CoFePt₂ (space group #119) by hybrid DFT (HSE06) (remark: not the ground state) → density of states within about 0.2 eV of the Fermi level 0.295 states/eV per atom, spin polarisation near the Fermi level -43.97 %, largest spin moment on one atom 3.601 μB
CuAuCdGeS₃Te (space group #1) by hybrid DFT (HSE06) → lattice constant a 5.777 Å, lattice constant b 5.801 Å, lattice constant c 6.846 Å, density 5.944 g/cm³, mean distance to the nearest neighbour 2.364 Å, shortest distance from Cu to its first shell of neighbours 2.310 Å
Ag₃Cd₂BiO₆ (space group #12), -3% biaxial strain in the (010) plane by DFT (r2SCAN) (remark: without LO-TO splitting) → highest zone-center phonon frequency 625 cm⁻¹
InAl3Sb4 (space group Pmm2), -1.6% uniaxial strain along [100] by PBE0 → calculated band gap 2.08 eV